atomic O adsorbed on amorphous SiO2 with 4.1 Si-CH3 per nm², coverage 0.69 per nm², reacted: CH3O (with CH3 from the surface, on Si); HSE06-D3//r2SCAN+rVV10 (remark: not checked against measurements; one small patch, and a learned potential made the glass; other products may be lower); E$_{ads}$ for reactive adsorption from the gas phase (negative if exothermic) -5.26 eV
Zr(NMe2)4 adsorbed on Si(100)-(2×1), with one F on each dimer atom, coverage 0.85 per nm², reacted: split into ZrC4H12N2F2 (with F2 from the surface, unbound) and 2 × C2H6N (on Si), 2 Zr-N bonds opened; RPBE-D3//r2SCAN+rVV10 (remark: not checked against measurements; other products may be lower); E$_{ads}$ for reactive adsorption from the gas phase (negative if exothermic) -2.13 eV